Mn2Ni3Ge (R-3m), Sb incorporated on the Ge sublattice (Sb_Ge), substituted fraction x = 1/4; PBEsol+SOC; density of states within about 0.4 eV of the Fermi energy: 0.684 states/eV per atom; total spin moment per cell: 34.03 μ_B; largest local spin magnetic moment μ_spin: 3.637 μ_B; largest single-atom μ_orb (magnitude): 0.022 μ_B
Sc2PAs (P4/mmm), Sb incorporated on the As sublattice (Sb_As), substituted fraction x = 1/8; r²SCAN; density of states within about 0.4 eV of the Fermi energy: 0.113 states/eV per atom